ordered AlTe0.25S0.75 (Pm-3m); MS2 (remark: doubtful: it includes the strain energy of another functional's geometry); energy of mixing from AlTe and AlS in the Fm-3m structure 69.72 meV/atom
Al4Te3S (Pm-3m); PET-OMat-S (machine-learned potential) (remark: doubtful: the cell and its end members may not have kept one structure); energy of mixing from AlTe and AlS in the Fm-3m structure 72.71 meV/atom